With rev-vdW-DF2, we obtain for InB2N3 [No. 63] a formation enthalpy of -0.38 eV atom⁻¹.